{"formula": "Si(100)-(2×1), with one NH2 and one H on each dimer, and every NH2 on the same side of the row", "case": "etch step (*Si)2(*SiH)Si(NH2) + HF(g) + H2O(g) → (*Si)(*SiH)SiF(NH2) + *SiH + H2O(g) (HF breaking the Si-Si back bond, with H2O as the proton's relay), 1.18 nm² cell", "xc": "transition-state theory on rev-vdW-DF2//r²SCAN+rVV10", "remark": "r2SCAN+rVV10 missed its lab check on barriers", "log10(k/s⁻¹) for barrier crossing from the adsorbed state at 25 °C": -16.1, "log10(k/s⁻¹) for barrier crossing from the adsorbed state at 250 °C": -4.0, "log10(k/s⁻¹) for barrier crossing from the adsorbed state at 600 °C": 2.5}